Simulation summary

| formula | space group | system | theory | remark | electron affinity [eV] |
|---|---|---|---|---|---|
| Pb3CdS4 | Imm2 | (100) surface, 6.1 Å film | r2SCAN+rVV10 | - | 4.43 |
| monoclinic K₂OsBr₆ (potassium hexabromoosmate) | #12 | (110) facet, 11.7-Å-thick slab | mBEEF | - | 5.47 |
| NbGaF₆ | - | film, in (001) orientation,, ~13 Å thick, indexed on the ordered crystal's axes, outermost F replaced by Br | WC | - | 4.27 |
| Cd3Hg2SeTe4 | R3m | (11-20) surface, 6.8 Å film | PBEsol+D3(BJ) | - | 3.88 |
| monoclinic Pb₃Sn₂S₅ | #12 | (010) facet, 8.2-Å-thick slab | r²SCAN | - | 3.31 |
| rhombohedral Ge₆SiC | #160 | (112̄0) facet, 9.5-Å-thick slab | r²SCAN | - | 4.69 |
| monoclinic ScBi₂SbSe₆ | #8 | free-standing 2D crystal, 1L nanosheet | r2SCAN+D3(BJ) | doubtful | 4.75 |
| monoclinic Pb₂ZnO₂Cl₂ | #12 | free-standing 2D crystal, 1L nanosheet | rev-vdW-DF2 | - | 2.71 |
| tetragonal Cs₂PtH₄ | #136 | (100) facet, 6.1-Å-thick slab | GGA-PBEsol | - | 1.16 |
| tetragonal RbSrSb | #129 | (101) facet, 9.3-Å-thick slab | HSE | - | 1.58 |
| Hf2SnSe5Te | Cm | sheet, 1 layer | r2SCAN+D3(BJ) | doubtful | 5.45 |
| As₂Se₃ (arsenic triselenide) | - | free-standing 2D crystal | HSE | - | 4.50 |
| monoclinic ordered WS₁.₅Te₀.₅ | #12 | free-standing 2D crystal, 2-layer slab | HISS | - | 3.24 |
| Hg2Zn3Se5 | Imm2 | (100) surface, 4.1 Å film | HISS | - | 3.50 |
| tetragonal SrScSb | #129 | (100) facet, 4.5-Å-thick slab | MGGAC | - | 2.95 |
| monoclinic Rb₅H₃Cl₂ | #12 | (100) facet, 18.7-Å-thick slab | HSE | - | 0.59 |
| trigonal NaAg₂TlSe₂ | #164 | (112̄0) facet, 8.9-Å-thick slab | GGA-PBEsol | - | 3.77 |
| rhombohedral CuGeAsSe | #160 | (112̄0) facet, 7.9-Å-thick slab | LDA | - | 4.95 |
| ScAgP₂Se₆ | - | Te_Se in a sheet, 1 out of 18 | HISS | - | 3.60 |
| Cd2ZnS2Te | Imm2 | (100) surface, 8.3 Å film | GGA-PBEsol | - | 4.06 |
| rhombohedral ordered In₀.₂Ga₀.₂Al₀.₆Sb | #160 | (112̄0) facet, 4.4-Å-thick slab | LDA | - | 3.70 |
| FrNa₂Bi | - | film, in (010) orientation,, ~8 Å thick, indexed on the ordered crystal's axes, outermost Na replaced by Li | TASK | - | 1.11 |
| monoclinic AcLaS₄ | #8 | (010) facet, 7.7-Å-thick slab | HISS+SOC | - | 2.28 |
| Sc2GeTe4 | I-4m2 | (100) surface, 8.7 Å film | r²SCAN | - | 4.13 |